First-principles data

an O vacancy near the interface of orthorhombic HfO2(100) on amorphous SiO2, 3.0 Å into the amorphous SiO2 from interface 1, at a site bonded to 2 Si
functional: DFT-r2SCAN
remark: one site in one model; the same calculation in HSE06 missed its lab check
ε(+2/0) − E_VBM (orthorhombic HfO2): 1.45 eV